DFT results

Formula; Symmetry; Method; Result
NiOsIr; Imm2; DFT (r2SCAN); "calculated density 18.86 g/cm^3; energy above the convex hull of competing phases 26 meV per atom; crystal binding energy relative to isolated atoms 6.62 eV per atom; DOS at EF 0.72 per eV per atom"
orthorhombic BeRh2O4; Pnma, No. 62; hybrid DFT (HSE06); formation energy from the elements -1.50 eV per atom